Crystal, Space group, Case, Method, Result
IrO3, R-3c, spin-orbit: if heavy, "Eliashberg theory (on r²SCAN's linear response, with PBEsol's spin-orbit correction)", "coherence length without defects in r2SCAN, with any correction for spin-orbit coupling 404 nm; product of λ and the phonons' mean square energy in r2SCAN, with any correction for spin-orbit coupling 906 meV²"
LuB2C2, P4/mbm, spin-orbit: if heavy, "Eliashberg theory (on r²SCAN's linear response, with PBEsol's spin-orbit correction)", "coherence length without defects in r2SCAN, with any correction for spin-orbit coupling 159 nm; spread of the superconducting gap over the Fermi surface in r2SCAN, with any correction for spin-orbit coupling 32 %; product of λ and the phonons' mean square energy in r2SCAN, with any correction for spin-orbit coupling 1477 meV²"
Tc2WNb, Fm-3m, spin-orbit: if heavy, "Eliashberg theory (on r²SCAN's linear response, with PBEsol's spin-orbit correction)", "coherence length without defects in r2SCAN, with any correction for spin-orbit coupling 56 nm; spread of the superconducting gap over the Fermi surface in r2SCAN, with any correction for spin-orbit coupling 52 %; product of λ and the phonons' mean square energy in r2SCAN, with any correction for spin-orbit coupling 325 meV²"
Pb3Lu, Pm-3m, spin-orbit: if heavy, "Eliashberg theory (on r²SCAN's linear response, with PBEsol's spin-orbit correction)", "coherence length without defects in r2SCAN, with any correction for spin-orbit coupling 56 nm; spread of the superconducting gap over the Fermi surface in r2SCAN, with any correction for spin-orbit coupling 31 %; product of λ and the phonons' mean square energy in r2SCAN, with any correction for spin-orbit coupling 51 meV²"